Calculated properties

According to optPBE-vdW, the (11-20) surface of Sc2In3N5 (R3m) (7.0 Å film) has a calculated bandgap of 0.89 eV.
At the r2SCAN+D3(BJ) level, a neutral N vacancy (site 3 of 5) in Nb5WCN5 (Cm) (36-atom cell) shows a density of electronic states g(E) within roughly 0.4 eV on either side of the Fermi level of 0.239 states/eV per atom.
At the PBEsol level, Au5Fe (C2/m) shows a density of electronic states g(E) within roughly 0.4 eV on either side of the Fermi level of 0.630 states/eV per atom, a spin polarization ratio near the Fermi energy of -53.84 % and a largest single-site spin moment (m_max) of 2.993 μB.
According to HLE16, the neutral Mg(i) defect in W4Zn3MgO16 (P2) (24-atom cell) (remark: doubtful: a missing or small moment may come from starting with too little spin, or none) has a largest single-site spin moment (m_max) of 0.024 μB.